When O2* dissociation to 2 O* on Ru(10-15) pre-covered with 8.9 O atoms/nm² (1.35 nm² cell) is calculated with harmonic transition-state theory on r2SCAN+rVV10//rev-vdW-DF2 (remark: the same calculation in rev-vdW-DF2 missed its lab check on clean surfaces' barriers; the layer rearranges into a higher form than its reference, and a lower one may exist; the search may have missed a lower arrangement of the layer), the log10 of the forward rate constant in s⁻¹ (200 °C) is 8.1, the log10 of the forward rate constant in s⁻¹ (300 °C) is 8.9, the log10 of the forward rate constant in s⁻¹ (400 °C) is 9.6 and the log10 of the backward rate constant in s⁻¹ (300 °C, per site at unit coverages) is -9.2.